the reaction HCOOH* → HCO* + OH* on Ru(0001) precovered with 1.3 cod per nm² (1.59 nm² cell, cod: 1,5-cyclooctadiene) was studied in rev-vdW-DF2 (remark: this method missed its lab check on clean surfaces' barriers; the clean surface's cell may differ in width), where its ΔE_a,app (covered − clean), with gas-phase reference states equals 0.01 eV.